Simulation summary

We ran HSE06 hybrid DFT on PdLi2P2O7 [Imma, no. 74] and found that its computed Eg^dir is 2.96 eV and its computed electronic band gap Eg with SOC included is 2.94 eV.
We ran r2SCAN meta-GGA on the (110) facet of TiZn2O4 [Imma, no. 74] and found that its ionization potential (IP) is 6.21 eV.
We ran the study of a defect (r2SCAN, against HSE06's band edges) on Cr on Bi's site in Bi2Mo3O12 [P21/c] and found that its E_form (mid-gap Fermi level, growth conditions favoring the defect) is 1.81 eV.
When SnSrLi2Te4 [I-42m, no. 121] is calculated with HSE06+D3, the net spin moment is 0.00 Bohr magnetons per atom.
We ran RPBE on W5Ta6Ti [Immm, no. 71] and found that its DFT (RPBE) adsorption energy for H* is -0.91 eV, its DFT (RPBE) adsorption energy for N* is -2.55 eV and its hydrogen adsorption energy minus nitrogen adsorption energy calculated with the RPBE functional is 1.642 eV.
We ran r2SCAN+rVV10 on Sc4As3Se [Cmmm, no. 65] and found that its volumetric mass density is 4.95 g cm⁻³, its energy relative to competing phases is 1 meV/atom, its atomization energy per atom is 5.31 eV atom⁻¹ and its N(EF) is 0.23 per eV per atom.
When the (310) facet of bcc Fe [Im-3m, no. 229] is calculated with r2SCAN meta-GGA, the work function is 4.00 eV. Measurements on Fe (Im-3m) find a work function of 4.81 eV.
We ran r2SCAN meta-GGA on NiW23N48 [C2] and found that its cell volume per atom is 20.4 Å³ per atom.
We ran r2SCAN meta-GGA on κ-AlCo3C and found that its cell volume per atom is 10.3 Å³ per atom.
We ran r2SCAN meta-GGA on Lu2Si2O7 [C2/m] and found that its volumetric mass density is 6.24 g cm⁻³, its energy relative to competing phases is -20 meV/atom and its atomization energy per atom is 6.93 eV atom⁻¹. When it is measured, the density is 6.02 g/cm³ (type C (monoclinic), powder, 293 K, pycnometer).
When F(i) in V5SiC2 [I4/mcm, no. 140] is calculated with DFT-LDA, the binding energy of a single interstitial F atom is 0.67 eV, the lattice volume expansion due to a single fluorine interstitial is 9.1 Å^3 and the change in total magnetic moment of the cell on adding one F atom is 0.00 μ_B.
We ran r2SCAN+rVV10 on the (20-1) facet of V2Sc2C3 [C2/m, no. 12] and found that its surface energy is 2.65 J m⁻².